optB86b-vdW predicts that monoclinic PaTe3 [P2_1/m] has a net magnetization of 0.00 μB per atom. r2SCAN predicts that hexagonal Cs3Lu3HfO8 [P6_3/m] has a net magnetization of 0.00 μB per atom. r2SCAN+rVV10 gives trigonal NiCuZn2Sb [P3m1] a net magnetization of 0.00 μB per atom. r2SCAN predicts that Cd2TeS [I-42d] has a net magnetization of 0.00 μB per atom. r2SCAN gives orthorhombic Sc2SbSe [Pnma] a net magnetization of 0.00 μB per atom. r2SCAN predicts that orthorhombic Pd5Tl3 [Cmcm] has a net magnetization of 0.00 μB per atom. r2SCAN gives tetragonal YAg8Al4 [I4/mmm] a net magnetization of 0.00 μB per atom. r2SCAN gives C15 LuRh2 a net magnetization of 0.00 μB per atom. r2SCAN+rVV10 gives monoclinic Ba2ZrTiS6 [Pc] a net magnetization of 0.00 μB per atom. r2SCAN predicts that Rb2Pb2O3 [I213] has a net magnetization of 0.00 μB per atom. r2SCAN gives monoclinic Ba2CrS4 [P2_1/m] a net magnetization of 0.29 μB per atom. r2SCAN predicts that tetragonal HfTiSb [I4/mmm] has a net magnetization of 0.00 μB per atom.